First-principles data

We ran ωB97M-V//ωB97X-D3(BJ) on the gas-phase dissociative electron attachment e⁻ + Si(NMe2)3(OEt) → Si(NMe2)3 + OEt⁻ (remark: not checked against measurements) and found that its thermochemical threshold energy at 0 K is 3.68 eV.
We ran ωB97M-V/SMD//B3LYP-D4 on the aqueous cleavage of the Ge-H bond of Ge(SiH3)F2-H (a cluster model of SiGe) by F⁻ (3 further explicit waters, etchant at 1 mol/L, an alternative to the lowest path found, associative path) (remark: this method missed its lab check; rough, as a constrained structure stands in for a saddle; ωB97M-V's barriers for Ge and SiGe are far above those from measured etch rates) and found that its Gibbs energy barrier at 25 °C (largest rise from the reactants or any minimum reached first) is 142.2 kJ/mol.
When the reaction W((CH3)3CN)2(N(CH3)2)2(g) + 2/3 Si3H8(g) → WSi2(s) + 2 CH3C(CH2)CH3(g) + 2 CH3NCH2(g) + 5/3 H2(g) + 2 NH3(g) is calculated with optB88-vdW//rev-vdW-DF2 (remark: this method missed its lab check, putting depositions too far uphill), the electronic reaction energy is 1.89 eV, the reaction free energy with each gas at 1 bar (200 °C) is -2.37 eV, the reaction free energy with each gas at 1 bar (300 °C) is -3.20 eV and the reaction free energy with each gas at 1 bar (400 °C) is -4.03 eV.
When bond-breaking attack by aqueous HF, with HCl present, on the Si–O bond of the low-k SiOCH model cluster Si(CH3)(OH)2–OSiH3 (with 3 extra water molecules treated explicitly, 1 mol L⁻¹ preassembled etchant, via an associative pathway) is calculated with r²SCAN-D4/SMD//B3LYP-D4 (remark: this method missed its lab check; the change with temperature is unreliable), the log10 of the Eyring rate per bond in s⁻¹ (80 °C, 1 mol/L of preassociated etchant) is 2.6.
When an O atom (bonded to 3 Ti at 2.05 to 2.36 Å and 1 Hf at 2.08 Å; 2.1 Å from the defect's centre; 1.3 Å outside the electrode's outer plane that the polarization points towards) at interstitial H (2.5 Å into the orthorhombic Hf0.5Zr0.5O2 from the electrode's outer plane that the polarization points towards) in a stack of orthorhombic Hf0.5Zr0.5O2 capacitor with TiN(111) electrodes and an excess of 5.6 oxygen atoms per nm² is calculated with PBEsol ΔSCF on r²SCAN geometries (remark: atoms' shifts narrowly missed their lab check; one small model of the interface; the oxide has a head-to-head domain wall; the shift's zero is unsure by a few tenths of an eV), the core-level O 1s binding-energy shift (relative to the mean line 3 to 5.5 Å from the metal in the orthorhombic Hf0.5Zr0.5O2 without the defect) is -0.28 eV, the initial-state part of the O 1s shift (relative to the mean line 3 to 5.5 Å from the metal in the orthorhombic Hf0.5Zr0.5O2 without the defect) is 0.23 eV and the final-state (screening) part of the O 1s shift (relative to the mean line 3 to 5.5 Å from the metal in the orthorhombic Hf0.5Zr0.5O2 without the defect) is -0.51 eV.
When V_O in the a-HfO2/W(110) stack (two W(110) electrodes, O excess of 6.2 nm⁻²) (in amorphous HfO2, 7.9 Å from the outermost electrode layer at interface 1, site with 3 Hf nearest neighbours, areal density 8.8×10¹³ cm⁻²) is calculated with HSE06 (remark: one site in one model; only metastable here; not checked against measurements), the formation energy at the electrode's Fermi level (against O2 molecules) is 5.87 eV, the scavenging energy to move this site's O into the electrode (negative if favourable) (between the electrode's inner atoms) is 6.45 eV and the energy to move this site's O to the nearer interface (negative if favourable) is 2.13 eV.
We ran HSE06 on O vacancy near the amorphous Al2O3/amorphous InGaZnO4 interface (distance to interface 2 = 1.6 Å, in a-InGaZnO4, nearest neighbors 2 × In, 2 × Zn) (remark: one site in one model) and found that its net spin moment (charge state +1) is 1 μB, its shortest distance across the vacancy, Zn-Zn (charge state +1) is 3.09 Å and its largest Hirshfeld spin of one atom, on Zn (charge state +1) is 0.33 μB.
When an O atom (bonded to 3 In and 1 Zn at 2.10 to 2.43 Å) in amorphous InGaZnO4 of low density (4.75 g/cm³) (defect-free, quenched sample 3) is calculated with LAK on r²SCAN geometries (remark: such values missed their lab check; a learned potential made the glass), the quadrupole coupling C_Q of ¹⁷O is 2.79 MHz.
When the reaction AlH3Cl* → AlH3* + Cl* on Al/Sc-terminated Al3Sc(111) is calculated with optB88-vdW//rev-vdW-DF2 (remark: this method puts whole depositions too far uphill), the reaction energy (each species adsorbed separately) is -0.34 eV.
We ran HSE06 ΔSCF on r²SCAN+rVV10 geometries on a C atom (in C5H9N2, which has no bond to the surface; bonded to 3 H and N; one of 2 alike) of reacted 1,3-dimethylimidazol-2-ylidene (turned into C5H9N2 (with H from the slab, with no bond to the surface)) on (101) surface of α-cristobalite SiO2 with a single-silanol density of 4.9 nm⁻² (adsorbed at an areal density of 0.61/nm²) (remark: its lab check passed, but had no case like this; other products may be lower) and found that its core-level C 1s binding energy (from the vacuum level of the adsorbate-free surface, calibrated to one measured line) is 292.50 eV.
When an O atom (neighbours In at 2.13 Å (which has 5 O), Ga at 2.16 Å (5 O), In at 2.22 Å (5 O), In at 2.27 Å (5 O)) in amorphous indium gallium zinc oxide with an atomic ratio of In:Ga:Zn = 3:1:1 (quenched sample no. 2, free of defects, convolved with a 1 eV broadening function, energies calibrated on the observed peak of ZnO) is calculated with LAK with a full core hole on r²SCAN geometries (remark: such values missed their lab check; a learned potential made the glass), the onset of the O K-edge absorption (where the cross-section reaches 0.25 Mb) is 531.32 eV, the centroid of the O K-edge absorption (over 528 to 548 eV) is 538.12 eV, the peak energy of the O K-edge absorption (1st of 4 peaks) is 533.2 eV, the peak energy of the O K-edge absorption (2nd of 4 peaks) is 536.7 eV, the peak energy of the O K-edge absorption (3rd of 4 peaks) is 539.1 eV and the peak energy of the O K-edge absorption (4th of 4 peaks) is 545.5 eV.
We ran HSE06-D3(BJ)//r²SCAN+rVV10 on the reaction InBr2* + F* → In vacancy + InFBr2(g) at a top In atom (originally bonded to 6 F) on (01-12) InF3 (in-plane supercell area: 1.17 nm2) (remark: not checked against measurements; a state may be metastable) and found that its desorption energy of the etch product is 3.83 eV.
We ran TASK on a silicon dangling bond with two silicon back bonds and one oxygen back bond near the interface of aluminum-doped HfO2 on SiO2/Si(001) (0.6 Å deep in Si, interface 1, top SiO2/Si(001) interface) (remark: one site in one model; one charge is only metastable; the same calculation in HSE06 failed its lab check) and found that its transition level above valence band of Si (+1/0) is -0.11 eV.
When the Zn_Si–Fe_i pair in Si (charge -1, spin 3/2, about C3v symmetry, nucleus: Zn with 4 Si at 2.29 to 2.42 Å and 1 Fe at 2.46 Å, part of the defect, 2.46 Å from the atom with the most spin) is calculated with DD-PBE0 on HSE06 geometries (remark: the isotropic part lacks core polarization), the isotropic ⁶⁷Zn hyperfine coupling a is -2.17 MHz and the axial ⁶⁷Zn hyperfine coupling b (A∥ = a + 2b) is -0.61 MHz.
We ran r²SCAN on an O atom (bonded to 2 In and 2 Ga; to 1 In and 2 Ga without the defect; 3.98 Å from the defect) at interstitial H (charge -1; as a hydroxyl; nearest metals In at 2.4 Å, In at 2.5 Å, Ga at 2.9 Å, Ga at 2.9 Å and In at 3.1 Å) in amorphous indium gallium zinc oxide with an atomic ratio of In:Ga:Zn = 4:2:3 (remark: not checked against measurements; a learned potential made the glass; it may ionize in a larger cell; metals trap two of the electrons, and in HSE06 such forms are almost never as stable as charge +1; includes a lasting rearrangement of the glass; without the cell's charged background, about 0.2 eV higher per unit of positive charge; with the core hole its sign may differ) and found that its initial-state O 1s binding-energy shift (relative to its element's mean in the defect-free film) is 0.20 eV and its initial-state O 1s binding-energy shift (relative to the same atom without the defect) is 0.59 eV.
When cyclo[CH2CH2CH2CHCH]* on Ni/Si-terminated NiSi(111) is calculated with rev-vdW-DF2, the shortest bond from adsorbate C to surface Si is 1.92 Å and the longest C-C bond length within the adsorbate is 1.56 Å.
When CHCHC(O)CHCHC(ads) → CCHCHC(O)CHC(ads) + H(ads) on the Mo(110) surface is calculated with harmonic transition-state theory on RPBE//rev-vdW-DF2, the log10 of the forward rate constant in s⁻¹ (200 °C) is 6.2, the log10 of the forward rate constant in s⁻¹ (300 °C) is 7.4, the log10 of the forward rate constant in s⁻¹ (400 °C) is 8.3 and the log10 of the backward rate constant in s⁻¹ (300 °C, per site at unit coverages) is 5.0.
When a Zn atom (bonded to 3 O; to 4 O without the defect; 1.66 Å from the defect) at an O vacancy (charge 0; the missing O was bonded to 2 In and 1 Zn; nearest metals Zn at 1.7 Å, In at 1.7 Å, In at 2.1 Å, In at 3.2 Å and In at 3.4 Å) in amorphous indium zinc oxide with an atomic In:Zn ratio of 1:1 is calculated with r²SCAN (remark: not checked against measurements; a learned potential made the glass; with the core hole its sign may differ), the initial-state Zn 1s binding-energy shift (relative to its element's mean in the defect-free film) is 1.12 eV and the initial-state Zn 1s binding-energy shift (relative to the same atom without the defect) is 1.02 eV.
When H2O adsorbed on a full inhibitor layer of benzenethiol (bound by PhSH + OH* → C6H5S* + H2O; 4.2 per nm²) on amorphous HfO2 with 6.7 OH/nm² (1.19 nm² periodic slab model) is calculated with transition-state theory on ωB97M-V//r²SCAN+rVV10 (remark: r2SCAN+rVV10 missed its lab check on layers' densities and losses; one patch of a glass that a learned potential made), the Arrhenius activation energy of molecular desorption (250 °C) is 1.04 eV, the log10 of the rate constant of molecular desorption in s⁻¹ (150 °C) is 4.2, the log10 of the rate constant of molecular desorption in s⁻¹ (250 °C) is 6.5, the log10 of the rate constant of molecular desorption in s⁻¹ (350 °C) is 8.1 and the log10 of the rate constant of molecular desorption in s⁻¹ (450 °C) is 9.3.
When germanium-doped tetragonal-phase ZrO2 (P42/nmc), doping level 6.25% of cation sites (-3% biaxial strain relative to the polar phase's (111) plane, lowest-energy orientation for this phase, one Zr30Ge2O64 SQS cell) is calculated with PBEsol (remark: not checked against measurements; the tetragonal cell is distorted, and is tetragonal only on average), the mean optical permittivity is 5.42.
We ran RPBE//rev-vdW-DF2 on the reaction SiH2I* → SiHI* + H* on Si-terminated CoSi2(111) and found that its activation barrier from the adsorbed reactant is 0.19 eV.
We ran r²SCAN-D4/SMD//B3LYP-D4 on the aqueous cleavage of the Si-C bond of Si(OH)3-C≡CH (a cluster model of a low-k film, as made or after a plasma) by HF2⁻ (3 additional explicit H₂O, etchant at 1 mol L⁻¹, associative reaction path) (remark: this method missed its lab check; the change with temperature is unreliable; B3LYP-D4 and ωB97M-V disagree, so the saddle may be misplaced) and found that its log10 of the Eyring rate per bond in s⁻¹ (80 °C, 1 mol/L of etchant) is 3.6.
We ran scalar-relativistic r²SCAN on a single gas-phase pair of neutral Ti and Fe atoms (energetically lowest electronic state obtained) and found that its highest occupied orbital energy (0.2 Å apart) is -2.66 eV, its highest occupied orbital energy (0.25 Å apart) is -5.63 eV, its highest occupied orbital energy (0.3 Å apart) is -5.60 eV, its highest occupied orbital energy (0.35 Å apart) is -5.18 eV, its highest occupied orbital energy (0.4 Å apart) is -4.98 eV and its highest occupied orbital energy (0.45 Å apart) is -4.25 eV.
We ran scalar-relativistic Hartree-Fock on a single gas-phase pair of neutral Se and Hg atoms (lowest electronic state found, relative to the separated-atom limit) (remark: not checked against measurements) and found that its interaction energy (0.35 Å apart) is 9337.1 eV, its interaction energy (0.4 Å apart) is 6442.3 eV, its interaction energy (0.45 Å apart) is 4552.1 eV, its interaction energy (0.5 Å apart) is 3242.8 eV, its interaction energy (0.6 Å apart) is 1719.2 eV and its interaction energy (0.7 Å apart) is 988.9 eV.
When the gas-phase dissociative ionization e⁻ + InH2(NEtMe) → InH(NEtMe) + H⁺ + 2 e⁻ is calculated with ωB97M-V//ωB97X-D3(BJ) (remark: not checked against measurements), the thermochemical threshold energy at 0 K is 16.53 eV.
We ran r²SCAN molecular dynamics on one impact of a neutral 5 eV F atom on clean Cu(111) (normally incident on a substrate at 0 K, aimed 0.1 Å off the outermost copper atom, along a line 0.10 Å from top-layer copper and 1.36 Å from copper 2.1 Å beneath the top, depths from the outermost substrate atom, negative on the vacuum side) (remark: one trajectory, not a mean) and found that its depth of the projectile (at 54.6 fs) is -2.82 Å and its depth of the projectile (at 70.7 fs) is -3.40 Å.
When a surface N atom (bonded to 2 H and Si, and to Hf of the adsorbate; donating an H bond to N; 0.1 Å above the adsorbate-free surface's top heavy atom; one of 2 alike) beside the adsorbed product of the step N-H* + N-HfCl3* → (N)2HfCl2* + HCl (earlier: HfCl4 binds at N-H and loses Cl as HCl) on β-Si3N4 (0001) facet functionalized with NH2 at 6.0/nm² and NH at 6.0/nm² (adsorbed at an areal density of 0.67/nm²) is calculated with r²SCAN ΔSCF on r²SCAN+rVV10 geometries (remark: its lab check passed, but had no case like this; the product may have lower forms), the core-level N 1s binding energy (from the vacuum level of the adsorbate-free surface, calibrated to one measured line) is 402.60 eV, the core-level N 1s binding-energy shift (relative to the substrate's own line) is 2.18 eV, the initial-state part of the N 1s shift (relative to the substrate's own line) is 1.49 eV and the final-state (screening) part of the N 1s shift (relative to the substrate's own line) is 0.69 eV.
We ran PBEsol on Pca21-phase HfO2 doped with 3.12% Gd and 3.12% Sc (cation-site basis) and containing 1.56% compensating O vacancies (O-site basis) (cell relaxed to zero stress, single Hf30GdScO63 SQS, all units switched together through Pbcm, oxygen penetrating the cation planes) (remark: the same calculation in r2SCAN+rVV10 missed its lab check; real films switch at far lower fields) and found that its intrinsic coercive field from the path's steepest slope (forward) is 18.4 MV/cm and its intrinsic coercive field from the path's steepest slope (backward) is 18.5 MV/cm.
We ran RPA@PBEsol//r²SCAN+rVV10 on AlMe2Cl adsorbed on a free monolayer of MoS2, with one top S in 16 missing (undissociated, 0.72 molecules/nm²) (remark: not checked against measurements; counts from the monomer, though the vapour can be largely dimers) and found that its adsorption energy (negative if bound) is -0.54 eV.
We ran PBEsol (partly with r²SCAN force constants) + T-matrix and Boltzmann transport on the point defect Fe_Mg in MgO (q = +1, 5 unpaired spins, without phonon-carrier scattering) (remark: the same calculation in r2SCAN missed its lab check on dopants that give free carriers; the defect's scattering is probably a little low; leaves out scattering by the defect's spin or reorientation) and found that its lattice thermal conductivity at 300 K (1e17 defects/cm³) is 54.2 W/(m K), its lattice thermal conductivity at 300 K (1e18 defects/cm³) is 54.1 W/(m K), its lattice thermal conductivity at 300 K (1e19 defects/cm³) is 52.9 W/(m K), its lattice thermal conductivity at 300 K (1e20 defects/cm³) is 45.3 W/(m K) and its lattice thermal conductivity at 300 K (1e21 defects/cm³) is 26.6 W/(m K).
We ran HISS on the a-HfO2/a-InGaZnO4 interface system (interface-2) (remark: one small model of the interface; the same calculation in HSE06 missed its lab check) and found that its valence band offset (VBM of amorphous InGaZnO4 less that of amorphous HfO2) is -0.62 eV and its conduction band offset (CBM of amorphous HfO2 less that of amorphous InGaZnO4) is 3.42 eV.
When the point defect Er_Zr in HfZrO4 (P-1, No. 2) (ordered alloy) is calculated with HSE06, the distance from the Er atom to its nearest neighbour, O (charge +1) is 2.17 Å, the displacement of the Er atom from the lattice site (charge +1) is 0.20 Å, the distance from the Er atom to its nearest neighbour, O (charge -1) is 2.18 Å and the displacement of the Er atom from the lattice site (charge -1) is 0.04 Å.